Simulation summary

With DFT-PBEsol, we obtain for AuCuRb2O4 [Amm2] (remark: doubtful: it relaxed to a cell whose proportions differ from the given one's by over 8%) a formation energy referenced to the Cmcm phases of RbCuO2 and RbAuO2 of 10.19 meV/atom.